adsorbed MoOCl₄ on Mo(110) with preadsorbed NH at 10.7 per nm², 1.12 nm² of surface per periodic cell by rev-vdW-DF2 (remark: the layer rearranges into a higher form than its reference, and a lower one may exist) → shortest bond from adsorbate Mo to surface Mo 2.95 Å, d_min(Cl–Mo), adsorbate Cl to surface Mo 2.54 Å, d_min(O–Mo), adsorbate O to surface Mo 2.06 Å, maximum Mo-Cl bond length within the adsorbate 2.53 Å, intramolecular Mo–O bond length of the adsorbed species 2.09 Å